Q: What does r2SCAN-L give for the (001) surface plane of B-tantalum(V) oxide (8.1 Å thick)?
A: The EA is 5.1 eV.
Measurements on Ta2O5 (phase not stated) find an electron affinity of 3.3 eV.

Task: estimate the SevenNet-l3i5 (machine-learned potential) result for BaPb₂Zr₃O₉ (C2).
Answer: highest Γ-point phonon frequency of the simulation cell 747.2 cm-1 and enthalpy of mixing ΔH_mix from the Amm2 end members PbZrO₃ and BaZrO₃ 3.422 meV/atom

Task: estimate the vdW-DF3-opt2 result for a (100) film of PdCuGa (about 8 Å thick, with Pt for the outermost Cu).
Answer: theoretical bandgap 0.0 eV

Task: estimate the TM result for ScGaAl₂N₄ (Pm).
Answer: volume 12 Å3/atom

Task: estimate the HISS result for the (001) surface plane of AgFeO₂ (silver iron oxide) (C2/c) (7.4 Å thick) (remark: doubtful: the run may have ended in a false, metastable or unconverged electronic or spin state).
Answer: net magnetization 0.6 μB per atom

Task: estimate the DFT-HSE06 result for the (010) surface plane of BeZnTe₂ (Pna2₁) (16.5 Å thick).
Answer: E_vac − E_VBM 5.7 eV

Task: estimate the DFT (LDA) result for a (110) film of Ir2CoGe4 (about 10 Å thick (on the ordered crystal's own axes)).
Answer: DOS within ~0.2 eV of EF 0.623 states/eV per atom

Task: estimate the DFT-r2SCAN result for the point defect In_Pt (site 3 of 4) in a sheet of Pt₄S₃Se₅ (substituted fraction x = 1/12).
Answer: lattice parameter a 3.626 Å, b-axis lattice constant 12.66 Å, height difference Δz between the highest and lowest atoms 2.990 Å, ⟨dNN⟩ (dopant site, 6-fold coordination) 2.711 Å and change in the in-plane area per atom 0.056 %

Q: What does PET-OMat-S (machine-learned potential) give for MnTiVS₄ (Cm)?
A: The volume is 16 Å3/atom.

Task: estimate the DFT-PBEsol result for a slab cut parallel to the (110) plane of CoPt₅ (thickness ≈ 8 Å, indexed as {100} in the underlying cubic cell, Fe substituted for the outermost Co).
Answer: mean nearest-neighbour (NN) spacing 2.632 Å, height difference Δz between the highest and lowest atoms 5.798 Å and separation between a replacement atom and the closest atom in the rest of the thin film 2.523 Å

Q: What does r2SCAN+rVV10 give for the point defect Mn_Ge (site 2 of 2) in alpha-trigermanium tetranitride (substituted fraction x = 1/12) (remark: doubtful: it includes the strain energy of another functional's geometry)?
A: The substitution energy is 1.0 eV.

Q: What does rVV10 give for Ag₂MoBr₆ (R3̄)?
A: The net magnetization is 0.2 μB per atom.

Q: What does DFT-PBEsol give for the point defect Sn_Hf in Ba₃ScHf₂O₉ (P3̄m1) (substituted fraction x = 1/4)?
A: The DOS within ~0.4 eV of EF is 0.628 states/eV per atom.

Task: estimate the DFT-r2SCAN result for the (100) surface of RhPdAs (P4/nmm) (5.8 Å film).
Answer: work function φ 4.7 eV

Task: estimate the DFT-r2SCAN result for a neutral Al vacancy (site 3 of 3) in WAl3 (Pmm2) (32-atom cell).
Answer: DOS within ~0.4 eV of EF 0.342 states/eV per atom

Task: estimate the DFT-HSE06 result for Zr substituting for Ti (site 2 of 3) in HfTi3N4 (C2/m) (1 in 18).
Answer: DOS within ~0.4 eV of EF 0.327 states/eV per atom